Simulation summary

compound, symmetry, case, method, substitution energy E_sub [eV]
BaSr2S3, Immm, "O substituting for S (site 1 of 2), 1 in 15", hybrid DFT (HSE06), 0.12
Cs2ThI6, "P-3m1, #164", "Cl substitutional on I, substituted fraction x = 1/18", MACE-MPA-0 (machine-learned potential), -1.07